{"compound": "InNiBi", "space_group": "F-43m", "system": "Al substituting for Ni, 1 in 8", "method": "PBEsol+DMFT", "largest persistent d-electron local moment in the paramagnet [Bohr magnetons]": 0.058, "max. d-shell μ_inst [Bohr magnetons]": 0.949}
{"compound": "ZrRh2Cu", "space_group": "Fm-3m", "method": "PBEsol+DMFT", "largest persistent d-electron local moment in the paramagnet [Bohr magnetons]": 0.070, "max. d-shell μ_inst [Bohr magnetons]": 1.178}
{"compound": "CuMnSnSe4", "space_group": "Imma", "system": "neutral Sn_{Mn} defect, 28-atom simulation cell", "method": "PBEsol+DMFT", "largest persistent d-electron local moment in the paramagnet [Bohr magnetons]": 4.192, "max. d-shell μ_inst [Bohr magnetons]": 4.270}
{"compound": "Co4Al3Ge", "space_group": "Pmmm", "system": "Fe_{Co} defect (next to 8 Al), 1/16 substitution", "method": "PBEsol+DMFT", "largest persistent d-electron local moment in the paramagnet [Bohr magnetons]": 0.292, "max. d-shell μ_inst [Bohr magnetons]": 1.598}
{"compound": "Co3Cu2Al2", "space_group": "R3m", "method": "PBEsol+DMFT", "largest persistent d-electron local moment in the paramagnet [Bohr magnetons]": 1.113, "max. d-shell μ_inst [Bohr magnetons]": 1.712, "quasiparticle mass renormalization": 2.857}
{"compound": "Fe3GaSi2", "space_group": "P6/mmm", "system": "neutral Ga-on-Si antisite, 36-atom cell", "method": "PBEsol+DMFT", "largest persistent d-electron local moment in the paramagnet [Bohr magnetons]": 1.095, "max. d-shell μ_inst [Bohr magnetons]": 1.947}
{"compound": "D03 Fe3Ga", "method": "PBEsol+DMFT", "largest persistent d-electron local moment in the paramagnet [Bohr magnetons]": 2.353, "max. d-shell μ_inst [Bohr magnetons]": 2.630}
{"compound": "Pd5Ag3", "space_group": "Fmmm", "method": "PBEsol+DMFT", "largest persistent d-electron local moment in the paramagnet [Bohr magnetons]": 0.058, "max. d-shell μ_inst [Bohr magnetons]": 0.635, "quasiparticle mass renormalization": 1.095}
{"compound": "CuMnSeTe", "space_group": "Cm", "system": "neutral V_{Se} defect, 32-atom simulation cell", "method": "PBEsol+DMFT", "largest persistent d-electron local moment in the paramagnet [Bohr magnetons]": 4.358, "max. d-shell μ_inst [Bohr magnetons]": 4.413}
{"compound": "Fe4SiGe3", "space_group": "R3", "method": "PBEsol+DMFT", "largest persistent d-electron local moment in the paramagnet [Bohr magnetons]": 0.678, "max. d-shell μ_inst [Bohr magnetons]": 1.801}
{"compound": "NbW", "space_group": "P4/nmm", "method": "PBEsol+DMFT", "largest persistent d-electron local moment in the paramagnet [Bohr magnetons]": 0.083, "max. d-shell μ_inst [Bohr magnetons]": 1.719, "quasiparticle mass renormalization": 1.050}
{"compound": "Mg2MnO3", "space_group": "C2/m", "method": "PBEsol+DMFT", "largest persistent d-electron local moment in the paramagnet [Bohr magnetons]": 4.843, "max. d-shell μ_inst [Bohr magnetons]": 4.858}